LAK on r2SCAN geometries predicts that an In atom (bonded to 6 O; 3.69 Å from the defect) at interstitial H (charge -1; as a hydroxyl; nearest metals Zn at 2.2 Å, In at 2.4 Å, In at 2.6 Å, In at 2.8 Å and Ga at 3.3 Å) in amorphous multicomponent oxide with In, Ga and Zn cations in a mole ratio of 2:3:1 (remark: such values missed their lab check, which had only other elements; a learned potential made the glass; metals trap two of the electrons, and in HSE06 such forms are almost never as stable as charge +1) has a ¹¹⁵In quadrupole coupling C_Q (eQV_zz/h) of -185 MHz.
LAK on r2SCAN geometries gives an In atom (bonded to 5 O; 3.43 Å from the defect) at interstitial H (charge -1; as H on metal; nearest metals In at 1.9 Å, In at 2.7 Å, In at 2.9 Å, In at 3.1 Å and In at 3.2 Å) in In2O3 with an amorphous structure (remark: such values missed their lab check, which had only other elements; a learned potential made the glass; usually not the lowest form at this charge) a ¹¹⁵In quadrupole coupling C_Q (eQV_zz/h) of -155 MHz.
HSE06 on r2SCAN geometries gives an In atom (bonded to 5 O; 2.64 Å from the defect) at interstitial H (charge -1; as a hydroxyl; nearest metals In at 2.6 Å, In at 2.6 Å, In at 2.8 Å, In at 2.9 Å and Zn at 2.9 Å) in amorphous multicomponent oxide with In, Ga and Zn cations in a mole ratio of 10:1:1 (remark: such values missed their lab check, which had only other elements; a learned potential made the glass; metals trap two of the electrons, and in HSE06 such forms are almost never as stable as charge +1; includes a lasting rearrangement of the glass) a ¹¹⁵In quadrupole coupling C_Q (eQV_zz/h) of 243 MHz.
LAK on r2SCAN geometries predicts that an In atom (bonded to 5 O; 3.66 Å from the defect) at interstitial H (charge -1; as a hydroxyl; nearest metals In at 2.5 Å, In at 2.7 Å, In at 2.7 Å, In at 2.7 Å and In at 2.8 Å) in amorphous In-Ga oxide (In:Ga = 2:1) (remark: such values missed their lab check, which had only other elements; a learned potential made the glass; metals trap two of the electrons, and in HSE06 such forms are almost never as stable as charge +1; includes a lasting rearrangement of the glass; the sign means little, as η is near 1) has a ¹¹⁵In quadrupole coupling C_Q (eQV_zz/h) of -194 MHz.
HSE06 on r2SCAN geometries gives an In atom (bonded to 5 O; 3.77 Å from the defect) at an O vacancy holding two H (charge 0; as two H on metals; the missing O was bonded to 2 In and 2 Zn; nearest metals Zn at 2.1 Å, In at 2.3 Å, In at 2.5 Å, In at 3.0 Å and Zn at 3.3 Å) in amorphous In-Zn-O with In:Zn = 2:1 (remark: such values missed their lab check, which had only other elements; a learned potential made the glass; includes a lasting rearrangement of the glass) a ¹¹⁵In quadrupole coupling C_Q (eQV_zz/h) of -311 MHz.
r2SCAN with semicore states predicts that an In atom (bonded to 5 O at 2.02 to 2.26 Å) in amorphous multicomponent oxide with In, Ga and Zn cations in a mole ratio of 5:1:3 (quenched, defect-free, sample ID 5) (remark: such values missed their lab check, which had only other elements; a learned potential made the glass) has a ¹¹⁵In quadrupole coupling C_Q (eQV_zz/h) of -158 MHz.
LAK on r2SCAN geometries predicts that an In atom (bonded to 6 O at 2.09 to 2.27 Å) in amorphous multicomponent oxide with In, Ga and Zn cations in a mole ratio of 4:1:1 (quenched, defect-free, sample ID 6) (remark: such values missed their lab check, which had only other elements; a learned potential made the glass) has a ¹¹⁵In quadrupole coupling C_Q (eQV_zz/h) of 151 MHz.
DFT-r2SCAN gives an In atom (bonded to 5 O; to 4 O without the defect; 2.98 Å from the defect) at an O vacancy holding one H (charge +1; as H on metal; the missing O was bonded to 1 In and 3 Zn; nearest metals Zn at 1.9 Å, Zn at 1.9 Å, In at 2.4 Å, Zn at 2.8 Å and In at 3.0 Å) in amorphous In-Zn oxide (In:Zn = 1:2) (remark: such values missed their lab check, which had only other elements; a learned potential made the glass; includes a lasting rearrangement of the glass) a ¹¹⁵In quadrupole coupling C_Q (eQV_zz/h) of -283 MHz and a quadrupolar asymmetry of 0.42.
LAK on r2SCAN geometries gives an In atom (bonded to 5 O; 3.60 Å from the defect) at an O vacancy (charge +2; the missing O was bonded to 2 In and 1 Zn; nearest metals Zn at 2.3 Å, In at 2.3 Å, In at 2.5 Å, Zn at 3.0 Å and Zn at 3.1 Å) in amorphous In-Zn-O with In:Zn = 5:1 (remark: such values missed their lab check, which had only other elements; a learned potential made the glass; the sign means little, as η is near 1) a ¹¹⁵In quadrupole coupling C_Q (eQV_zz/h) of 204 MHz.
HSE06 on r2SCAN geometries gives an In atom (bonded to 6 O; 3.75 Å from the defect) at an O vacancy holding one H (charge +1; as H on metal; the missing O was bonded to 2 In and 2 Zn; nearest metals Zn at 1.9 Å, In at 2.1 Å, Zn at 2.6 Å, In at 3.0 Å and In at 3.6 Å) in amorphous In-Zn-O with In:Zn = 1:1 (remark: such values missed their lab check, which had only other elements; a learned potential made the glass) a ¹¹⁵In quadrupole coupling C_Q (eQV_zz/h) of 158 MHz.
HSE06 on r2SCAN geometries gives an In atom (bonded to 5 O; 3.29 Å from the defect) at an O vacancy holding one H (charge +1; as H on metal; the missing O was bonded to 2 In, 1 Ga and 1 Zn; nearest metals Zn at 2.0 Å, In at 2.2 Å, In at 2.3 Å, Ga at 2.5 Å and In at 3.3 Å) in amorphous In-Ga-Zn oxide (In:Ga:Zn = 1:2:1) (remark: such values missed their lab check, which had only other elements; a learned potential made the glass) a ¹¹⁵In quadrupole coupling C_Q (eQV_zz/h) of -114 MHz.
HSE06 on r2SCAN geometries gives an In atom (bonded to 6 O; 3.71 Å from the defect) at interstitial H (charge -1; as a hydroxyl; nearest metals Zn at 2.2 Å, In at 2.4 Å, Zn at 2.4 Å, Zn at 2.7 Å and Zn at 3.0 Å) in amorphous multicomponent oxide with In, Ga and Zn cations in a mole ratio of 1:1:2 (remark: such values missed their lab check, which had only other elements; a learned potential made the glass; it may ionize in a larger cell; metals trap two of the electrons, and in HSE06 such forms are almost never as stable as charge +1) a ¹¹⁵In quadrupole coupling C_Q (eQV_zz/h) of 134 MHz.